| formula | case | theory | result |
|---|---|---|---|
| planar-constrained hexagonal h-GaN with 16.7% of the cations replaced by Zn and 8.33% by Ta | zero stress, one Ga36Zn8Ta4N48 special quasirandom structure (SQS) | r2SCAN+rVV10 | effective coordination number of N 3.7; mean bond length of N 1.970 Å |
| rs-Al0.83Sc0.17N with 16.7 cation% Lu | zero stress, one Al32Sc8Lu8N48 special quasirandom structure (SQS) | r2SCAN+rVV10 | effective coordination number of N 5.6; mean bond length of N 2.109 Å |
| wurtzite Al0.67Sc0.33N with Be on 8.33% of the cation sites and O on 8.33% of the anion sites | stress-free, one quasi-random Al28Sc16Be4N44O4 cell | r2SCAN+rVV10 | effective coordination number of N 3.6; mean bond length of N 1.916 Å; effective coordination number of O 3.1; mean bond length of O 1.903 Å |
| rs-AlN with 12.5 cation% Mg and 12.5 cation% Hf | zero stress, one Al36Mg6Hf6N48 special quasirandom structure (SQS) | r2SCAN+rVV10 | effective coordination number of N 5.8; mean bond length of N 2.068 Å |
| h-BN-like Al0.67Sc0.33N with 12.5% Si and 4.17% compensating vacancies on the cation sublattice, constrained to be planar | zero stress, one Al24Sc16Si6N48 special quasirandom structure (SQS) | r2SCAN+rVV10 | effective coordination number of N 4.1; mean bond length of N 1.971 Å |